First-principles data

Formula; Space group; Case; Method; Remark; Result
HfZrO4; Pc; Ge on Hf's site, net spin 1 μB at charge +1 and 0 μB at charge 0; DD-r2SCAN; -; "mass-weighted displacement ΔQ between charge states +1 and 0 3.63 amu^½ Å; largest shift in atomic position between the relaxed +1 and 0 charge states 0.26 Å"
the gas-phase dissociation P(NH2)(NHtBu)2 → P(NHtBu)2 + NH2; -; -; PBE0-D3(BJ)//ωB97X-D3(BJ); not checked against measurements; D_0 3.30 eV
gaseous MgCp2(NH3); -; name: amminebis(cyclopentadienyl)magnesium; G0W0@ωB97X-D3(BJ)//ωB97X-D3(BJ); not checked against measurements; "binding energy of occupied level 2, counted from the highest, with levels of like energy grouped 7.7 eV; binding energy of occupied level 3, counted from the highest, with levels of like energy grouped 8.3 eV; binding energy of occupied level 4, counted from the highest, with levels of like energy grouped 8.5 eV; binding energy of occupied level 5, counted from the highest, with levels of like energy grouped 12.5 eV; binding energy of occupied level 6, counted from the highest, with levels of like energy grouped 12.5 eV; binding energy of occupied level 7, counted from the highest, with levels of like energy grouped 12.6 eV"
a free-standing (111) film of 6 cation layers cut from cubic (fluorite, Fm-3m) CeO2; -; 1×2 cell, bare, doped with 2 Y for Ce and 1 O vacancy per 102 Å² cell, dopants in the outermost cation layer; r2SCAN on r2SCAN+rVV10 geometries; not checked against measurements; "solution energy (taking up bixbyite Y2O3 and giving off fluorite CeO2) 0.322 eV per Y; change in the vacuum level difference across the slab relative to the undoped slab (surface closer to the dopants minus surface farther away) -0.31 eV"
splitting of surface-bound MoO(OH)Cl2 into surface-bound MoO2Cl2 and one hydrogen adatom on the molybdenum/silicon-terminated (110) face of tetragonal MoSi2; -; -; harmonic transition-state theory on rev-vdW-DF2; this method missed its lab check on barriers; "log10(kf/s⁻¹) at 200 °C 5.9; log10(kf/s⁻¹) at 300 °C 7.2; log10(kf/s⁻¹) at 400 °C 8.0; common logarithm of the rate constant of the back reaction in s⁻¹ per site, at 300 °C and unit coverages 6.0"
reconstructed a-InGaZnO4 surface with OH, where Cl has displaced OH at 3.4 per square nanometre; -; recoil ejection of Zn from the surface, kick along the outward normal to the Zn atom, which has 3 Zn-O and 1 Zn-Cl bonds to the surface and lies 1.79 Å below the highest atom, 1.16 nm² cell at 0 K; r²SCAN; "not checked against measurements; a learned potential made the glass"; vertical dissociation energy for removing a neutral zinc atom at fixed geometry 7.68 eV
Hf(CpH)(NH2)Cl2 adsorbed on Hf/N-terminated HfN(100); -; -; RPBE//rev-vdW-DF2; the same calculation in rev-vdW-DF2 missed its lab check; formation energy with Hf(s), CH4(g), HCl(g), NH3(g) and H2(g) as reference species 0.77 eV
the gas-phase dissociation NiCl2(tmeda)⁺ → NiCl(tmeda) + Cl⁺; -; tmeda: tetramethylethylenediamine; ωB97M-V//ωB97X-D3(BJ); "not checked against measurements; the double hybrid and the other functionals disagree; a ground state's spin is unsure"; ΔE_diss(0 K) 8.24 eV
3C-SiC; F-43m; interstitial Si, 3C polytype, charge +2, spin 1, about C3v symmetry, nucleus: C with 4 Si at 1.87 to 1.91 Å, 4.74 Å from the atom with the most spin, mean of 6 alike; r2SCAN on HSE06 geometries; "the ground state is unsure; the cell is far too small for this state"; ∫(ρ↑ − ρ↓) dV over the atom's Voronoi cell 0.006 electrons
interstitial H near the interface of ZrO2/SiO2 on Si(001); -; 0.7 Å into the amorphous SiO2 from interface 1, the upper (001) face of Si against SiO2, bonded to 2 Si at charge +1, bonded to 1 Zr at charge -1, Fermi level at the VBM of Si, against H2 molecules; HISS; "one site in one model; its depth differs with its charge; not checked against measurements"; "formation energy (q = +1) 0.32 eV; formation energy (q = -1) 0.89 eV"
gaseous W(C2H4)(CO)4; -; name: tetracarbonyl(ethylene)tungsten; G0W0@ωB97X-D3(BJ)//ωB97X-D3(BJ); not checked against measurements; "binding energy of occupied level 19, counted from the highest, with levels of like energy grouped 24.8 eV; binding energy of occupied level 20, counted from the highest, with levels of like energy grouped 33.8 eV; binding energy of occupied level 21, counted from the highest, with levels of like energy grouped 34.6 eV"
SiH2I on the Si-terminated (110) surface of Mo3Si precovered with 8.9 Cl/nm²; -; 1.35 nm² cell; rev-vdW-DF2; "this method missed its lab check on clean surfaces; the layer rearranges into a higher form than its reference, and a lower one may exist"; ΔEf (vs. SiH4(g), HI(g), H2(g)) -0.27 eV
rhombohedral perovskite LaAlO3; -; interstitial Zn atom (Zn_{i}); HSE; "a lower state may be missing; r2SCAN misplaces the host's 4f levels; the host's gap may be too narrow; this method missed its lab check"; "(+2/+1) level relative to the valence band maximum 4.31 eV; (+2/+1) level's depth below the conduction band minimum 1.17 eV"
Cu(C6H4O2)2³⁻ ion in water solution; -; "roughly seesaw, singlet, ligand bound by 4 phenolic O; ligand, in any protonation state: catecholate"; B3LYP-D4/C-PCM with no outer waters; -; highest harmonic frequency 3171 cm⁻¹
GaAlAs2 (P-4m2) with S on 3.12% of the As sites (6.8×10²⁰ cm⁻³); -; ordered alloy, periodic array of neutral dopants, at the undoped r2SCAN lattice, no spin-orbit coupling; HSE06 on r2SCAN geometries; this method missed its lab check; calculated Eg(charged) − Eg(neutral) for the undoped host with as many extra electrons in jellium -0.018 eV
H-covered diamond(111) at 1 monolayer (H : top C = 1:1); -; "etch step (*C)2CH2 → the surface without it + CH2(g) (CH2 leaving; once the site has reacted with 1 H2), 0.88 nm² cell"; RPBE//r2SCAN+rVV10; r2SCAN+rVV10 missed its lab check on desorption; ΔE for the reaction giving separated products 3.14 eV
hydroxylated m-HfO2(-111) (2.3 terminal OH and 2.3 μ-OH per nm²); -; band of the O-H stretch of OH bonded to Hf (one mode per cell) at the reacting site before the step O-H* + WF6 → O-WF5* + HF, 1.3 nm² cell; GGA-PBEsol; "not checked against measurements; other bonds also changed, which the equation doesn't show"; out-of-plane IR intensity per cell 10 km/mol
RhCl3 adsorbed on the mixed aluminum/rhodium-terminated (110) face of RhAl already covered with 11.9 hydrogen atoms per square nanometer; -; 1.01 nm² cell; r2SCAN+rVV10//rev-vdW-DF2; "the same calculation in rev-vdW-DF2 missed its lab check on clean surfaces; it may split as it lands"; surface binding energy of the adsorbate, Eb (negative if bound) -4.71 eV
β-Ga2O3; -; complex of a Fe atom occupying a Ga lattice site and a Sn atom occupying a Ga lattice site (Fe_{Ga}–Sn_{Ga}), charge +1, spin 5/2, on the Ga site with 6 O at a mean 2.00 Å and the Ga site with 6 O at a mean 2.00 Å, about C1 symmetry, nucleus: Sn with 6 O at 2.01 to 2.10 Å, part of the defect, 3.19 Å from the atom with the most spin; HSE; the isotropic part lacks core polarization; "A(¹¹⁹Sn) principal value (smallest in magnitude) 0.69 MHz; ¹¹⁹Sn HFC tensor principal value (second largest in magnitude) 2.86 MHz; principal ¹¹⁹Sn hyperfine coupling constant of largest magnitude 3.38 MHz"
β-Si3N4; -; vanadium atom occupying a Si lattice site, charge +1, no free-carrier scattering, averaged over directions; PBEsol (partly with r2SCAN force constants) + T-matrix and Boltzmann transport; "the same calculation in r2SCAN missed its lab check on dopants that give free carriers; the defect's scattering is probably a little low; this method makes the pure crystal's conductivity far too high; a defect's relative effect may be much too large"; "concentration of defects at which the phonon thermal conductivity at 300 K falls by 10% 1.3e+19 cm^-3; concentration of defects at which the phonon thermal conductivity at 300 K falls by 50% 1.8e+20 cm^-3"
diffusion of the interstitial N along the coincidence interface of RuAl(110) with Si-terminated 3C-SiC(111); -; matched at 13:20 surface cells, rotated by 16.1°, SiC strained by 0.8% and -1.3%; RPBE; "the same calculation in r2SCAN missed its lab check; an idealized interface"; "activation energy for migration along [001] 2.05 eV; activation energy for migration along [1-10] 2.05 eV; minimum migration barrier over directions, relative to the bulk value 0.41 eV; migration barrier in the easiest direction minus the bulk's, plus the segregation energy -0.87 eV"
otherwise hydrogen-covered silicon (110) face; -; band of the symmetric C-H stretch of CH3 bonded to Ge (one mode per cell) at the reacting site before the step CH3* + H* → CH4(g) (at two bonded surface atoms (Ge-CH3 and Ge-H)), 1.3 nm² cell; rev-vdW-DF2; -; average length of the stretching bonds 1.099 Å
(101)-oriented alpha-cristobalite SiO2 with 4.9 Q3 Si-OH surface sites per nm²; -; "band of the Si-O stretch of OH bonded to Si (mixed with the motion of the slab's own bonds; bend of OH bonded to Si; 7 modes per cell) at the reacting site before the step Hf-O-H* + ZrCl4 → Hf-O-ZrCl3* + HCl (earlier: HfCl4 binds at O-H and loses Cl as HCl, then H2O replaces the grafted group's Cl with OH, releasing HCl (three times)), 1.6 nm² cell"; GGA-PBEsol; not checked against measurements; out-of-plane IR intensity per cell 360 km/mol
Si on Hf's site near the interface of monoclinic HfO2(001) on amorphous SiO2; -; 3.9 Å into the monoclinic HfO2 from interface 1, at a site bonded to 7 O; TASK; "one site in one model; includes a wider rearrangement of the stack; the same calculation in HSE06 missed its lab check"; defect effective U parameter centered on charge state 0 4.15 eV
B1-phase Al0.75Sc0.25N with Zn occupying 8.33% and Ti occupying 8.33% of cation sites; -; stress-free, one quasi-random Al28Sc12Ti4Zn4N48 cell; HSE06 on r2SCAN+rVV10 geometries; the same calculation in r2SCAN+rVV10 missed its lab check; E − Ewz 122.8 meV per formula unit
the aqueous cleavage of the Si-N bond of Si(NH2)F2-NHSiH3 (a cluster model of silicon nitride) by H3PO4 with H3O⁺; -; 3 further explicit waters, etchant at 1 mol/L, its parts already together, associative path; ωB97M-V/SMD//B3LYP-D4; "this method missed its lab check; the vibrations don't confirm a saddle"; G_rel of the 1st TS (forming Si–O bond, 25 °C, zero at separated reactants) 27.0 kJ mol⁻¹
reaction Ni(tmeda)Cl2* → Ni(tmeda)Cl* + Cl* on Ni/Si-terminated NiSi(111) precovered with 5.2 Cl per nm²; -; 1.54 nm² cell, tmeda: tetramethylethylenediamine; harmonic transition-state theory on rev-vdW-DF2; "this method missed its lab check on clean surfaces' barriers; the layer rearranges into a higher form than its reference, and a lower one may exist; the search may have missed a lower arrangement of the layer; any barrier to entering the layer is left out; may be too fast, as any rise to the separated fragments isn't counted"; log10(sr) at 300 °C, with sr the reactive sticking coefficient without blocking by the layer 0.0
Si3Ge in the P-4m2 structure with 0.521% substitution of Si by Ga (1.9×10²⁰ cm⁻³); -; ordered alloy, periodic array of neutral dopants, site beside 2 Si and 2 Ge, at the undoped r2SCAN lattice, site symmetry mm2, no spin-orbit coupling; TASK on r2SCAN geometries; "the same calculation in HSE06 missed its lab check; another form is close in energy, and other methods may prefer it"; "c-axis optical effective mass of the pure host with the Fermi level rigidly shifted to give the same hole density 0.283 mₑ; conductivity effective mass perpendicular to c for the undoped host with rigid bands at the same hole concentration 0.288 mₑ"
H_i in a-In-Ti-O (In:Ti = 5:1); -; 155-atom sample no. 3, Fermi level at the conduction band minimum, against ½H2; HISS; "a learned potential made the glass; the activation energy is too high, to judge by measurements on In-Ga-Zn oxides"; sum of the lowest formation energy and the long-range migration barrier, charge +1 0.69 eV
bixbyite Y2O3(111) ALD starting surface with 3.1 bridging hydroxyls (OH) per nm²; -; reaction O-H* + ZnEt2 → O-ZnEt* + C2H6 (first ligand exchange), 1.94 nm² cell; transition-state theory on rev-vdW-DF2//r2SCAN+rVV10; r2SCAN+rVV10 missed its lab check on barriers; "log10(k/s⁻¹) from the adsorbed state at 100 °C 1.6; log10(k/s⁻¹) from the adsorbed state at 200 °C 3.9; log10(k/s⁻¹) from the adsorbed state at 300 °C 5.5; log10(k/s⁻¹) from the adsorbed state at 400 °C 6.5"
*MoOI3 → *MoI3 + *O on Mo5Si3(110) (Si-terminated); -; -; harmonic transition-state theory on rev-vdW-DF2; this method missed its lab check on barriers; "log10(kf/s⁻¹) at 200 °C 11.0; log10(kf/s⁻¹) at 300 °C 11.3; log10(kf/s⁻¹) at 400 °C 11.5; common logarithm of the rate constant of the back reaction in s⁻¹ per site, at 300 °C and unit coverages -0.3"
amorphous InGaO_x (In/Ga = 1/1); -; "O atom (bonded to 2 In and 1 Ga; 2.82 Å from the defect) at interstitial H (charge -1; as a hydroxyl; nearest metals Ga at 2.4 Å, In at 2.5 Å, In at 2.6 Å, Ga at 2.6 Å and Ga at 2.8 Å)"; HSE06 on r2SCAN geometries; "such values missed their lab check; a learned potential made the glass; it may ionize in a larger cell; metals trap two of the electrons, and in HSE06 such forms are almost never as stable as charge +1; includes a lasting rearrangement of the glass"; C_Q(¹⁷O) 5.53 MHz